Computed values

B2 Mn5 Si1 [I4/mcm, No. 140], (001) face, half a layer of Si termination above 2 Mn / r²SCAN / out-of-plane displacement of outer silicon atoms (positive away from the slab centre) 0.08 angstrom
In2 O1 Y4 [P2₁/m, No. 11], (10-1) face, In termination above 3 Y / r²SCAN / out-of-plane displacement of outer indium atoms (positive away from the slab centre) 0.10 angstrom
La1 N3 Nb2 [Immm, No. 71], (001) face, half a layer of LaN termination above NbN / r²SCAN / work function Φ 2.2 eV
ErCuS2 [Pnma], interstitial Er, in the growth that favours it most / r2SCAN with HSE06 band edges / formation energy at the VBM for charge state +3 -0.56 eV / formation energy at the VBM for charge state +2 1.15 eV / formation energy at the VBM for charge state +1 3.23 eV / formation energy at the VBM for charge state 0 5.73 eV